According to DFT-r2SCAN, fluorine incorporated in place of oxygen in a low-density amorphous InGaZnO4 network (mass density 5.53 g/cm³) (at an O site originally bonded to Zn at 1.82 Å, Ga at 1.90 Å, In at 2.21 Å, In at 2.49 Å) (remark: a learned potential made the glass; not checked against measurements; one site in one model; includes a lasting rearrangement of the glass) has a transition level below conduction band (+1/-1) of -0.70 eV.